Simulation summary

crystal  symmetry  system  method  result
ScMn2AlAs  I4mm  on the lattice of GdMn2AlAs  PBEsol  avg. NN distance r_NN 2.547 Å; average Sc-site bond length (16 nearest neighbors) 3.178 Å
trigonal InScYN3  P3m1  -  PBE  elastic stiffness c33 325.8 GPa; elastic stiffness c44 79.06 GPa; Poisson's ratio from the Hill-averaged bulk and shear moduli 0.262; longitudinal acoustic velocity (polycrystalline average) 6.957 km s⁻¹; shear sound speed (polycrystalline) 3.950 km s⁻¹; Debye characteristic temperature from elastic data 554.8 K
AlB4P5  R3m  -  PET-MAD-S 1.6 (machine-learned potential)  incompressibility 141 GPa
GeSe (germanium selenide)  -  atomically thin sheet  r2SCAN  electron affinity 3.26 eV